Calculations on an O atom (bonded to 1 Si at 1.72 Å and 2 Al at 1.84 Å; bonded to the added Si; 3.9 Å into the amorphous Al2O3 from the electrode's outer plane) at Si on Al's site (2.9 Å into the amorphous Al2O3 from the electrode's outer plane) in a stack of amorphous Al2O3 film with TaN(001) top and bottom electrodes and 4.8 × 10¹⁴ cm⁻² of extra oxygen with PBEsol ΔSCF on r2SCAN geometries (remark: atoms' shifts narrowly missed their lab check; one small model of the interface; the stack has a lower, rebuilt form) yield an O 1s chemical shift relative to the same atom in the absence of the defect of 0.88 eV, an O 1s chemical shift due to initial-state effects, relative to the same atom in the defect-free system of 0.85 eV and an O 1s ΔBE, final-state part (with defect minus without, same atom) of 0.03 eV. Calculations on an O atom (bonded to 1 H at 0.97 Å and 2 Si at 1.71 to 1.76 Å; bonded to the added H; 2.3 Å into the amorphous SiO2 from the interface) at interstitial H (charge +1; 3.3 Å into the amorphous SiO2 from the interface) in a stack of amorphous Al2O3 on amorphous SiO2 with r2SCAN ΔSCF on HSE06 geometries (remark: atoms' shifts narrowly missed their lab check; one small model of the interface) yield an O 1s chemical shift relative to the same atom in the absence of the defect of 4.42 eV.